Calculations on a neutral Te-on-Zn antisite in Zn2Cd3S4Te (I-4m2) (30-atom cell, from the pure elements) with LDA (remark: doubtful: it includes the strain energy of another functional's geometry) yield an E<sub>f</sub> of 2.8 eV.
Calculations on the point defect Pb<sub>S</sub> (q = 0) in galena (PbS) (Fm-3m, no. 225) (S-rich limit, 54-atom supercell) with LDA (remark: doubtful) yield an E<sub>f</sub> of 4.2 eV.
Calculations on a neutral Al vacancy (site 3 of 4) in Al4HfZrC5 (R3m) (33-atom cell, from the pure elements) with PBEsol (remark: doubtful: it includes the strain energy of another functional's geometry) yield an E<sub>f</sub> of 6.3 eV.
Calculations on the point defect Hg<sub>Cd</sub> (q = 0) in CdHgSSe (R3m, no. 160) (28-atom simulation cell, with respect to the elemental phases) with PET-MAD-S 1.6 (machine-learned potential) yield an E<sub>f</sub> of 1.1 eV.
Calculations on the point defect V<sub>Mg</sub> (q = 0) in gamma-Mg<sub>2</sub>GeO<sub>4</sub> (28-atom simulation cell, with respect to the elemental phases) with MS2 (remark: doubtful: it includes the strain energy of another functional's geometry) yield an E<sub>f</sub> of 8.9 eV.
Calculations on the point defect V<sub>In</sub> (q = 0) (site 1 of 2) in In<sub>2</sub>AlGaS<sub>6</sub> (R3, no. 146) (30-atom simulation cell, with respect to the elemental phases) with PBE (remark: doubtful: it includes the strain energy of another functional's geometry) yield an E<sub>f</sub> of 3.3 eV.
With PBE, we obtain for the point defect As<sub>In</sub> (q = 0) (next to 1 As and 3 P) in In<sub>3</sub>Ga<sub>2</sub>P<sub>3</sub>As<sub>2</sub> (Cm, no. 8) (30-atom simulation cell, with respect to the elemental phases) an E<sub>f</sub> of 1.7 eV.
Calculations on a neutral Se vacancy in PbSe (I4/mmm) (under +1% of biaxial strain in the (001) plane, 32-atom cell, Se-rich) with PET-OMat-S (machine-learned potential) yield an E<sub>f</sub> of 2.3 eV.
With PBEsol, we obtain for a neutral B vacancy in AlB2-type NbB2 (P6/mmm) (24-atom cell, Nb-rich) an E<sub>f</sub> of -0.6 eV.
With PBEsol, we obtain for a neutral Cs vacancy in alpha-CsCl (Pm-3m) (32-atom cell, Cs-rich) an E<sub>f</sub> of 4.8 eV.
With MACE-MPA-0+D3(BJ) (machine-learned potential), we obtain for the point defect V<sub>Se</sub> (q = 0) in 1T-HfSe<sub>2</sub> (P-3m1, no. 164) (Hf-rich chemical potentials, 27 atoms per supercell, biaxial ε<sub>∥</sub> = +0.8% in (0001)) an E<sub>f</sub> of 0.8 eV.
With PBE, we obtain for the point defect V<sub>S</sub> (q = 0) (site 2 of 3) in Cd<sub>5</sub>S<sub>3</sub>Se<sub>2</sub> (R3m, no. 160) (30-atom simulation cell, with respect to the elemental phases) an E<sub>f</sub> of 2.7 eV.
With r2SCAN, we obtain for a neutral B-on-Fe antisite in calcite-type FeBO3 (R-3c) (40-atom cell, from the pure elements) an E<sub>f</sub> of 0.6 eV.
Calculations on a neutral H interstitial in WS2 (P63/mmc) (24-atom cell, S-rich) with SevenNet-l3i5+D3(BJ) (machine-learned potential) yield an E<sub>f</sub> of 2.7 eV.
With r2SCAN+rVV10, we obtain for a neutral F vacancy in rhombohedral LaOF (R-3m) (24-atom cell, from the pure elements) an E<sub>f</sub> of 6.8 eV.
With PET-OMat-S (machine-learned potential), we obtain for the point defect V<sub>Ti</sub> (q = 0) in a sheet of TiSe<sub>2</sub> (Ti-rich limit, 36-atom supercell) an E<sub>f</sub> of 5.3 eV.
Calculations on a neutral Lu interstitial in LuIn2GaO6 (R3) (40-atom cell, from the pure elements) with PBE (remark: doubtful) yield an E<sub>f</sub> of 1.1 eV.
Calculations on a neutral Ir vacancy (site 1 of 2) in WIr3O8 (Immm) (24-atom cell, from the pure elements) with PBE yield an E<sub>f</sub> of 1.2 eV.
Calculations on the point defect V<sub>N</sub> (q = 0) (next to 6 Ti) in ZrTi<sub>2</sub>N<sub>3</sub> (P-3m1, no. 164) (24-atom simulation cell, with respect to the elemental phases) with WC (remark: doubtful: it includes the strain energy of another functional's geometry) yield an E<sub>f</sub> of 3.4 eV.
With r2SCAN, we obtain for the point defect Ge<sub>i</sub> (q = 0) in SnGeSi<sub>14</sub> (P-42m, no. 111) (32-atom simulation cell, with respect to the elemental phases) (remark: doubtful: it includes the strain energy of another functional's geometry) an E<sub>f</sub> of 4.0 eV.
Calculations on the point defect Li<sub>i</sub> (q = 0) in InGa<sub>2</sub>AlS<sub>6</sub> (R3, no. 146) (30-atom simulation cell, with respect to the elemental phases) with rev-vdW-DF2 (remark: doubtful: it includes the strain energy of another functional's geometry) yield an E<sub>f</sub> of -0.9 eV.
Calculations on a neutral Li vacancy in LiGaSe2 (R3m) (28-atom cell, from the pure elements) with PET-OMat-S (machine-learned potential) yield an E<sub>f</sub> of 2.7 eV.
Calculations on the point defect V<sub>Te</sub> (q = 0) (next to 3 Ga) in Ge<sub>2</sub>SbGaTe<sub>5</sub> (P3m1, no. 156) (36-atom simulation cell, with respect to the elemental phases) with PET-MAD-S 1.6 (machine-learned potential) (remark: doubtful: it includes the strain energy of another functional's geometry) yield an E<sub>f</sub> of 1.2 eV.
With PBE+D3(BJ), we obtain for a neutral In-on-Se antisite in β-InSe (P63/mmc) (32-atom cell, In-rich) an E<sub>f</sub> of 1.6 eV.
Calculations on the point defect H<sub>i</sub> (q = 0) in NbP (I4<sub>1</sub>md, no. 109) (P-rich limit, 36-atom supercell) with PET-MAD-S 1.6+D3(BJ) (machine-learned potential) yield an E<sub>f</sub> of 0.0 eV.
Calculations on a neutral O interstitial in CdZnS2 (P-4m2) (32-atom cell, from the pure elements) with MACE-MPA-0 (machine-learned potential) yield an E<sub>f</sub> of -0.2 eV.
Calculations on the point defect V<sub>Cu</sub> (q = 0) (site 2 of 2) in kesterite Cu<sub>2</sub>ZnSnS<sub>4</sub> (32-atom simulation cell, with respect to the elemental phases) with AM05 (remark: doubtful: it includes the strain energy of another functional's geometry) yield an E<sub>f</sub> of 0.8 eV.
With PW91, we obtain for a neutral O vacancy (site 2 of 2) in BaSr2Ti3O9 (P-3m1) (30-atom cell, from the pure elements) (remark: doubtful: it includes the strain energy of another functional's geometry) an E<sub>f</sub> of 5.3 eV.
With WC, we obtain for a neutral O interstitial in LaHg2 (P6/mmm) (under -1% of biaxial strain in the (0001) plane, 36-atom cell, La-rich) (remark: doubtful: it includes the strain energy of another functional's geometry) an E<sub>f</sub> of -3.4 eV.
With PBE, we obtain for a neutral Si-on-W antisite in W2MoSi6 (C222) (36-atom cell, from the pure elements) (remark: doubtful: it includes the strain energy of another functional's geometry) an E<sub>f</sub> of 4.3 eV.
With r2SCAN, we obtain for the point defect V<sub>Si</sub> (q = 0) in Ni<sub>2</sub>Si (Fm-3m, no. 225) (Ni-rich limit, 24-atom supercell) an E<sub>f</sub> of 1.7 eV.
Calculations on the point defect V<sub>C</sub> (q = 0) (next to 1 Si) in GeSi<sub>3</sub>C<sub>3</sub>Sn (P3m1, no. 156) (32-atom simulation cell, with respect to the elemental phases) with PET-OMat-S (machine-learned potential) yield an E<sub>f</sub> of -0.4 eV.